When CoAg2Cu [Ama2] is calculated with EAM (force field), the lowest optical phonon at the zone centre (negative if imaginary) is 67.28 cm⁻¹.

We ran PET-OMAD-S (machine-learned potential) on the (010) surface of W2GeSi3 [Amm2] (9.1 Å film) and found that its surface energy is 2.1 J/m2.

When MgO(110) [F-43m, cubic] (slab thickness = 4.9 Å) is calculated with PBEsol, the electron affinity is 2.8 eV. As measured, MgO (Fm-3m) has an electron affinity of 1 eV.

When a slab cut parallel to the (001) plane of TaC (approximately 9 Å thick) is calculated with PBEsol, the density of states within about 0.2 eV of the Fermi level is 0.315 states/eV per atom.